First-principles data

When holes in Ca5Sb3F (I4/mcm, No. 140) is calculated with r2SCAN with spin–orbit coupling (remark: The undoped crystal's own electrons and holes change the coefficient by 10 μV/K or more up to 10¹⁹ per cm³ at 900 K, and the second set's often at heavier doping and lower temperature too. Those values hang on the gap, and on giving electrons and holes the same relaxation time. r2SCAN usually makes a gap too narrow. HSE06 gives these bands a gap of 0.81 eV), the 600 K Seebeck coefficient when doped to 1e+18 carriers per cubic centimeter is 452 μV K⁻¹, the 600 K Seebeck coefficient when doped to 1e+19 carriers per cubic centimeter is 268 μV K⁻¹, the 600 K Seebeck coefficient when doped to 1e+20 carriers per cubic centimeter is 120 μV K⁻¹ and the 600 K Seebeck coefficient when doped to 1e+21 carriers per cubic centimeter is 49 μV K⁻¹.

We ran r2SCAN+rVV10 on Mg2Al2S5 (P-3m1) (at 300 K) and found that its lattice component of thermal conductivity (κl) is 11 W/(m K), its lattice thermal conductivity without isotope scattering is 11 W/(m K), its lattice thermal conductivity κL for 100 nm grains is 7.1 W/(m K), its lattice heat diffusivity is 6.0 mm²/s, its CV per unit volume is 1.80 MJ/(m³ K) and its anharmonic phonon linewidth as a percentage of phonon frequency (weighted by heat capacity) is 1.3.

When MoZnMgO4 (Imma, No. 74) is calculated with r2SCAN+U, the ΔHf is -2.22 eV/atom.

When cubic AlSb is calculated with HSE06 with spin–orbit coupling, the carrier concentration n = p in the undoped material at 900 K is 6e+15 cm⁻³.

We ran r2SCAN+rVV10 on SnAu2BaSe3S (P1, No. 1) (at T = 300 K) and found that its median speed of heat-carrying phonons along the lowest-κ direction is 0.80 km/s and its median τph (heat carriers, lowest-κ direction) is 11 ps.

When Al2K3As3 (P21/m, No. 11) is calculated with r2SCAN+rVV10 (remark: without LO-TO splitting), the highest-frequency Γ mode without LO–TO splitting is 403 cm-1.

When AgGaSiS4 (I-4) (at 300 K) is calculated with DFT-r2SCAN, the frequency ω at which the normalized cumulative κL reaches 50% is 28 cm-1 and the frequency ω at which the normalized cumulative κL reaches 90% is 99 cm-1.

We ran HSE06 with spin–orbit coupling on holes in ordered CaSe0.5S0.5 (P4/nmm, No. 129) and found that its 600 K Seebeck coefficient when doped to 1e+18 carriers per cubic centimeter is 567 μV K⁻¹, its 600 K Seebeck coefficient when doped to 1e+19 carriers per cubic centimeter is 371 μV K⁻¹, its 600 K Seebeck coefficient when doped to 1e+20 carriers per cubic centimeter is 190 μV K⁻¹ and its 600 K Seebeck coefficient when doped to 1e+21 carriers per cubic centimeter is 62 μV K⁻¹.

We ran DFT-r2SCAN on Sc3As2Se (Immm, No. 71) and found that its nearest-neighbour Sc–As distance is 2.69 angstrom and its nearest-neighbour Sc–Se distance is 2.73 angstrom.

When BiLaO4 (C2/c, No. 15) is calculated with r2SCAN with spin–orbit coupling (remark: The undoped crystal's own electrons and holes change the coefficient by 10 μV/K or more up to 10¹⁸ per cm³ at 900 K, and the second set's often at heavier doping and lower temperature too. Those values hang on the gap, and on giving electrons and holes the same relaxation time. r2SCAN usually makes a gap too narrow. HSE06 gives these bands a gap of 2.49 eV), the undoped electrical conductivity over relaxation time along the best-conducting direction at 900 K is 0.0019 ×10¹⁸ per Ω m s, the second-largest principal value of intrinsic σ/τ at 900 K is 0.0013 ×10¹⁸ per Ω m s and the smallest principal value of intrinsic σ/τ at 900 K is 0.0013 ×10¹⁸ per Ω m s.

When SnHgAg2Te2Se2 (C2, No. 5) is calculated with r2SCAN with spin–orbit coupling (remark: The undoped crystal's own electrons and holes change the coefficient by 10 μV/K or more up to 10¹⁹ per cm³ at 300 K, up to 10¹⁹ at 600 K and up to 10²⁰ at 900 K, and the second set's often at heavier doping and lower temperature too. Those values, of which some even have their sign reversed, hang on the gap, and on giving electrons and holes the same relaxation time. r2SCAN usually makes a gap too narrow. HSE06 gives these bands a gap of 0.32 eV), the smallest principal value of intrinsic σ/τ at 300 K is 0.20 ×10¹⁸ per Ω m s, the smallest principal value of intrinsic σ/τ at 600 K is 0.98 ×10¹⁸ per Ω m s and the smallest principal value of intrinsic σ/τ at 900 K is 2.5 ×10¹⁸ per Ω m s.

When holes in SnZnP2 (P-4m2, No. 115) is calculated with HSE06 with spin–orbit coupling, the peak thermoelectric power factor per relaxation time at 300 K for a thermopower magnitude of 100 μV/K or more is 13 ×10¹⁰ W/(m K² s).